## Mo (110), bare, reaction Mo(cht)(CO)3 → Mo(cht)(CO)3* (between the inhibitors; Mo(cht)(CO)3 = tricarbonyl(cycloheptatriene)molybdenum) at a full inhibitor layer of bis(dimethylamino)dimethylsilane (bound by SiMe2(NMe2)2 → SiC6H17N2* + ½ H2; 2.0 per nm²), slab cell with a surface area of 1.54 nm²
optB88-vdW//r2SCAN+rVV10 results
remark: not checked against measurements; the inhibitors move aside, over an unknown barrier
E(adsorbed products) − E(separated reactants): -2.34 eV